Computed values

When a wurtzite GaN(0001) film sandwiched between two Al(111) electrodes under short-circuit boundary conditions (8 cation planes thick, fcc Al strained to fit the film, single domain) is calculated with r²SCAN+rVV10 (remark: not checked against measurements), the bulk-averaged out-of-plane polar cation–anion offset Δz_bulk is 0.64 Å. When a shorted capacitor of polar (Pca21) Hf0.5Zr0.5O2 (001) between W(001) electrodes (8 cation planes thick, ordered alloy, bcc W strained to fit the film, abrupt single-domain model, polarization counted from cubic fluorite) is calculated with r²SCAN+rVV10 (remark: not checked against measurements), the bulk-averaged out-of-plane polar cation–anion offset Δz_bulk is 0.29 Å. When a capacitor at V = 0 (film: wurtzite Al₀.₆₇Sc₀.₃₃N (0001), both electrodes: TiN (111) with Ti termination) (6-cation-plane alloy slab with ordered zigzag chains of the minor cation, TiN in the NaCl structure epitaxially strained to the slab, atomically abrupt contacts, no domain walls) is calculated with r²SCAN+rVV10 (remark: not checked against measurements), the bulk-averaged out-of-plane polar cation–anion offset Δz_bulk is 0.50 Å. When a short-circuited Rh(111)/HfO₂(001)/Rh(111) capacitor with a polar Pca2_1 film (single-domain film of 8 cation layers, sharp interfaces, fcc Rh electrodes strained to the film lattice, P relative to cubic fluorite) is calculated with r²SCAN+rVV10 (remark: not checked against measurements), the bulk-averaged out-of-plane polar cation–anion offset Δz_bulk is 0.29 Å. When ferroelectric t-BaTiO₃(001) (P4mm) between (001)-oriented platinum plates with no voltage across them (9 cation planes thick, ending in BaO, fcc Pt strained to fit the film, abrupt single-domain model) is calculated with r²SCAN+rVV10 (remark: not checked against measurements), the bulk-averaged out-of-plane polar cation–anion offset Δz_bulk is 0.14 Å. When a wurtzite-structured Al₀.₆₇Sc₀.₃₃N(0001) thin film with hafnium (0001) top and bottom electrodes shorted together (8 cation layers thick, ordered alloy with zigzag minority-cation chains, hcp Hf strained to match the film, single domain) is calculated with r²SCAN+rVV10 (remark: not checked against measurements), the bulk-averaged out-of-plane polar cation–anion offset Δz_bulk is 0.50 Å. When a shorted capacitor of polar (Pca21) Hf0.5Zr0.5O2 (111) between V(111) electrodes (6 cation planes thick, ordered alloy, bcc V strained to fit the film, abrupt single-domain model, polarization counted from cubic fluorite) is calculated with r²SCAN+rVV10 (remark: not checked against measurements), the bulk-averaged out-of-plane polar cation–anion offset Δz_bulk is 0.17 Å. When a shorted capacitor of polar (Pca21) HfO2 (001) between Pt(111) electrodes (8 cation planes thick, fcc Pt strained to fit the film, abrupt single-domain model, polarization counted from cubic fluorite) is calculated with r²SCAN+rVV10 (remark: not checked against measurements), the bulk-averaged out-of-plane polar cation–anion offset Δz_bulk is 0.29 Å. When a short-circuited capacitor of tetragonal P4mm PbTiO₃(001) with Rh-terminated RhAl(001) electrodes (17 cation layers, PbO-terminated, CsCl-type RhAl strained to match the film, abrupt interfaces, single domain) is calculated with r²SCAN+rVV10 (remark: not checked against measurements), the bulk-averaged out-of-plane polar cation–anion offset Δz_bulk is 0.41 Å. We ran r²SCAN+rVV10 on (001)-oriented polar orthorhombic HfO₂ (space group Pca2_1) between short-circuited carbon-terminated TaC(111) electrodes (8 cation planes thick, rock-salt TaC strained to fit the film, single domain, polarization counted from cubic fluorite) (remark: not checked against measurements) and found that its bulk-averaged out-of-plane polar cation–anion offset Δz_bulk is 0.29 Å. When a short-circuited Pd(111)/ZrO₂(001)/Pd(111) capacitor with a polar Pca2_1 film (single-domain film of 8 cation layers, sharp interfaces, fcc Pd electrodes strained to the film lattice, P relative to cubic fluorite) is calculated with r²SCAN+rVV10 (remark: not checked against measurements), the bulk-averaged out-of-plane polar cation–anion offset Δz_bulk is 0.29 Å. When a polar o-phase (Pca21) HfO₂ (111) layer between two grounded Cu (111) contacts (single-domain film of 6 cation layers, sharp interfaces, fcc Cu electrodes strained to the film lattice, P relative to cubic fluorite) is calculated with r²SCAN+rVV10 (remark: not checked against measurements), the bulk-averaged out-of-plane polar cation–anion offset Δz_bulk is 0.17 Å. When a capacitor at V = 0 (film: wurtzite ZnO (0001), both electrodes: CoSi₂ (111) with Si termination) (8-cation-layer film, CaF2-type CoSi₂ strained to the film lattice, abrupt monodomain model) is calculated with r²SCAN+rVV10 (remark: not checked against measurements), the bulk-averaged out-of-plane polar cation–anion offset Δz_bulk is 0.63 Å.